1. Sr2PdZn3Ga4 (C222), Ge substituting for Ga (site 2 of 3), 1 in 12: r²SCAN density of states within about 0.4 eV of the Fermi level 0.395 states/eV per atom